Task: estimate the DFT (HSE06) result for Ba2MnTiO5 (Ima2, No. 46) (start: HSE06).
Answer: bandgap of the HSE06 calculation used as input to G0W0 2.41 eV